According to revTPSS, the (010) surface of Si (P21/m) (11.5 Å film, hydrogen-capped) has an E_vac − E_CBM of 3.42 eV.